Computed values

CaB<sub>2</sub>HfO<sub>6</sub> (space group R-3c), -1.2% biaxial strain in the (0001) plane / SevenNet-0 (machine-learned potential) / energy relative to the unstrained cell: 2.390 meV/atom / mean in-plane stress, positive in tension: -2.761 GPa
intermetallic RhPtIrAl<sub>3</sub> (space group P4mm) / PBEsol / volume: 13.7 Å³/atom